With RPA@r2SCAN, we obtain for Rb1 Sb1 Te2 in R3m (remark: doubtful: it includes the strain energy of another functional's geometry) an energy of formation of -0.56 eV/atom.
Calculations on Ba1 F6 Os1 in R-3m with SCAN+rVV10 (remark: doubtful: it includes the strain energy of another functional's geometry) yield an energy of formation of -2.80 eV/atom.
Calculations on Al3 Ni1 Ru2 in P4/mmm with DFT-r2SCAN yield an energy of formation of -0.75 eV/atom.
Calculations on CsSrCaO6Cl in R3 with DFT-r2SCAN yield an energy of formation of -1.21 eV/atom.
With mBEEF, we obtain for Mn1 Pr1 Sn2 Ti1 in I-4m2 (remark: doubtful: it includes the strain energy of another functional's geometry) an energy of formation of -0.48 eV/atom.
Calculations on Al3 Mo1 Sc2 Ti2 in I-4m2 with PET-OMat-S (machine-learned potential) yield an energy of formation of -0.33 eV/atom.
With DFT-r2SCAN, we obtain for Ag3 Ge1 Te4 in Pmn21 an energy of formation of -0.08 eV/atom.
Calculations on cubic SrNbO3 with DFT-HSE06 yield an energy of formation of -2.88 eV/atom.
Calculations on CuAlS2 in Pmn21 with DFT-HSE06 (remark: doubtful: it includes the strain energy of another functional's geometry) yield an energy of formation of -0.85 eV/atom.
Calculations on Cu2 Ge1 Sb2 Si1 Ti2 in P-4m2 with DFT-PBEsol yield an energy of formation of -0.33 eV/atom.
With DFT-PBEsol, we obtain for V2Ti4C3N3 in P3m1 an energy of formation of -0.84 eV/atom.
Calculations on Al2 Ga1 Sb3 in P63mc with r2SCAN+D4 yield an energy of formation of -0.21 eV/atom.